Computed values

Formula  Theory  Remark  Result
bilayer TiSe2  r²SCAN+rVV10  -  normal traction–separation stiffness 66.4 GPa/nm; interlayer shear stiffness 22.3 GPa/nm; interlayer distance between facing atomic planes 3.06 Å
Na2S(111) (Fm-3m) on a GaAs(110) (F-43m) substrate, fit 3  r²SCAN+rVV10 with HSE06 band edges  -  VBM of the film relative to the substrate -0.0941 eV; CBM of the film relative to the substrate 2.19 eV
LiPd(0001) (P-6m2) on top of GaPO4(10-10) (P3121), fit 3  r²SCAN+rVV10 with HSE06 band edges  this method failed a lab check: a barrier's change between two metals on one substrate  n-type Schottky barrier 0.646 eV; p-type Schottky barrier 6.07 eV
Fm-3m Ag(100) on P4/nmm ThOSe(001)  r²SCAN+rVV10 with HSE06 band edges  this method failed a lab check: a barrier's change between two metals on one substrate  n-type Schottky barrier -0.268 eV; p-type Schottky barrier 1.58 eV